Simulation summary

HfZrO4 (Pc), Ga on Hf's site next to a vacancy of O, polar orthorhombic phase, Hf and Zr in alternate (001) planes, charge +2, spin 1/2, on the O site with 2 Hf and 1 Zr at a mean 2.11 Å, about C1 symmetry, nucleus: Zr with 7 O at 2.02 to 2.32 Å, 2.32 Å from the atom with the most spin | PBEsol on HSE06 geometries | quadrupolar coupling constant of ⁹¹Zr: -34.1 MHz | local spin population from Voronoi analysis: -0.009 electrons
amorphous-phase HfSiO4, reaction Hf-O + H2S → Hf-SH + H-O of one molecule with one Hf-O bond, for one representative 2.02 Å Hf–O bond, attacked Hf coordinated by 6 O, leaving O by 3 Hf, at 113° and 147° to the breaking bond | rev-vdW-DF2 on r2SCAN+rVV10 geometries (remark: barely checked against measurements; a learned potential made the glass; other bonds change too; probably about 0.2 eV too low, to judge by coupled cluster on molecules; the search is unsure in glasses with a metal; includes the molecule's move from another atom, where it may react more easily; the attacked bond doesn't fully break) | barrier height from the molecule's lowest-energy configuration adjacent to the bond: 0.96 eV
monoclinic ZrO2 (P21/c), Ru on Zr's site, charge 0, spin 1, about C1 symmetry, nucleus: O with 3 Zr at 2.07 to 2.15 Å, 2.8 Å from the atom with the most spin | HSE06 hybrid DFT | a_iso(¹⁷O): -5.58 MHz | anisotropic part b of the ¹⁷O hyperfine interaction (A∥ = a_iso + 2b): -2.17 MHz | eQV_zz/h at the ¹⁷O nucleus: 1.76 MHz | asymmetry parameter of the electric-field-gradient (EFG) tensor: 0.38 | local spin population from Voronoi analysis: 0.025 electrons | s contribution to the site's PAW-sphere spin magnetisation: 0.001 electrons
aminated monoclinic HfO2(001), with 3.8 bridging NH2 and 3.8 bridging OH per nm², surface O atom (bonded to 2 Hf, and to Mo of the adsorbate; 0.1 Å below the adsorbate-free surface's top heavy atom) beside intact adsorbed MoF6, coverage 0.95 per nm² | r2SCAN ΔSCF on r2SCAN+rVV10 geometries (remark: its lab check passed, but had no case like this; the surface is metastable, as it has a lower form; at best metastable, as a reacted form is lower; less sure, as electrons probably drifted into a level that the hole pulls down) | O 1s binding energy (referenced to the vacuum level of the adsorbate-free surface, calibrated to one measured line): 536.01 eV | oxygen 1s core-electron binding energy shift (ΔCEBE) from the same level in the substrate: 1.30 eV | ΔBE_final(O 1s) vs. substrate peak: -0.18 eV
amorphous In-Ga-Zn oxide (In:Ga:Zn = 1:2:1), O atom (bonded to 1 In, 1 Ga and 2 Zn; to 1 Ga and 2 Zn without the defect; 3.08 Å from the defect) at an O vacancy (charge 0; the missing O was bonded to 1 In, 1 Ga and 1 Zn; nearest metals In at 1.3 Å, Ga at 1.7 Å, Zn at 3.2 Å, In at 3.4 Å and Zn at 3.5 Å) | HSE06 on r2SCAN geometries (remark: such values missed their lab check; a learned potential made the glass; includes a lasting rearrangement of the glass; the sign means little, as η is near 1) | NQCC C_Q for ¹⁷O: 4.39 MHz
reaction Ru(dmbd)(CO)3* → Ru(CH3C(CH)C(CH2)CH3)(CO)3* + H* on Ru(10-15), dmbd: 2,3-dimethylbutadiene | rev-vdW-DF2 (remark: it probably has a faster way to split) | net adsorbate charge at the transition state from Bader analysis: -1.23 e | ΔZPE‡ (forward): -0.15 eV
gas-phase dissociation Zr(tBu)(OMe)3 → Zr(tBu)(OMe)2 + OCH3 | B2GP-PLYP-D3(BJ)//ωB97X-D3(BJ) (remark: not checked against measurements) | energy required to break the bond at T = 0 K: 5.17 eV
In-Ga-O in the amorphous phase (In:Ga at. ratio 2:1), O atom (bonded to 3 In and 1 Ga; 2.94 Å from the defect) at interstitial H (charge +1; as a hydroxyl; nearest metals In at 2.6 Å, In at 2.6 Å, In at 2.8 Å, Ga at 2.8 Å and Ga at 3.0 Å) | r2SCAN meta-GGA (remark: such values missed their lab check; a learned potential made the glass) | NQCC C_Q for ¹⁷O: -2.64 MHz | EFG tensor asymmetry: 0.87
4H-SiC(000-1):H (one H per top C atom) following adsorption of 3.1 HF per square nanometre, 0.98 nm² surface cell | r2SCAN+rVV10 (remark: a rebuilt layer, which a real surface needn't reach; on the hexagonally stacked one of this polytype's two terraces) | Bader charge state (average net charge) of newly added F attached to 1 Si: -0.87 e | average F-Si distance for added F with 1 bonded Si neighbors: 1.584 Å
free-standing brookite TiO2 nanosheet with (010) faces and 6 cation layers, reference cell for hkl: 9.2 × 5.4 × 5.1 Å, adsorbate loading per face: 5 H2O per 47 Å² | r2SCAN+rVV10 (remark: this method missed its lab check) | E_surf (mean of both faces, relative to the crystal and free H2O at 0 K): -0.6 J m⁻² | reaction energy per H2O taken up by the bare film (negative if exothermic): -1.108 eV
w-AlN, H_{i}–Hf_{Al} pair, charge +1, spin 1/2, about Cs symmetry, nucleus: Al with 4 N at 1.88 to 1.90 Å, 3.91 Å from the atom with the most spin, mean of 2 alike | HSE06 hybrid DFT (remark: this charge is never the stable one; the isotropic part lacks core polarization) | principal ²⁷Al hyperfine coupling of smallest magnitude: 22.0 MHz | intermediate-magnitude principal component of A(²⁷Al): 22.1 MHz | largest-magnitude principal value of the ²⁷Al hyperfine tensor: 31.6 MHz
three-N-backbonded Si dangling bond plus SH near the interface between Si3N4 and the polar faces of GaN, GaN(000-1)/a-Si3N4, N face, interface 2, distance 1.0 Å into a-Si3N4 | HISS (remark: one site in one model; a lower structure may be missing; the passivant also bonds to other atoms; the passivant doesn't stay bonded at the defect; the defect moves or rebonds away from this site; the same calculation in HSE06 missed its lab check) | (+4/+2) charge transition level above the VBM of GaN: 1.20 eV